DFT results

| Compound | System | Theory | Remark | Result |
|---|---|---|---|---|
| an O dangling bond (backed by three Hf) near the interface of amorphous HfO2 on monolayer WS2 | 1.8 Å into the amorphous HfO2 from interface 1, total charge 0, reaction: O-H + H′2 → O-H′ + HH′ | HSE06+D3(BJ) | one path at one site in one model; an end point may not be fully relaxed; more than one step, with one saddle converged; not checked against measurements | reverse barrier 1.06 eV |
| AlP (space group F-43m) doped with 3.8×10²⁰ cm⁻³ Sn occupying 1.56% of the Al sublattice | periodic charge-neutral doping, pristine r2SCAN lattice constants, SOC not included | TASK on r2SCAN geometries | not checked against measurements | Fermi level above the conduction band edge (undoped host with as many electrons in rigid bands) 0.245 eV; density of states at the Fermi level (undoped host with as many electrons in rigid bands) 2.5e+21 per eV per cm³ |
| SiCl$_2$F adsorbate on the Co/Si-terminated CoSi$_2$(110) facet | - | optB88-vdW//rev-vdW-DF2 | the same calculation in rev-vdW-DF2 missed its lab check | formation energy (against HF(g), SiH4(g), HCl(g) and H2(g)) -3.94 eV |
| additional Ar atom in a-WSi$_2$ | in one cell, at the most stable site, with nearby atoms Si 2.72, Si 2.78, Si 2.86, Si 2.92, Si 3.05, Si 3.13, Si 3.37, W 3.37, Si 3.40, Si 3.42, Si 3.43, W 3.44, W 3.63, W 3.70, W 3.72, W 3.73, W 4.07, W 4.19 Å away | r2SCAN | a most stable site has a host atom moved to another place, and a lower one may have been missed; a learned potential made the glass | vibrational frequency of Ar in the fixed host (lowest of three modes) 165 cm⁻¹; vibrational frequency of Ar in the fixed host (middle of three modes) 186 cm⁻¹; vibrational frequency of Ar in the fixed host (highest of three modes) 283 cm⁻¹ |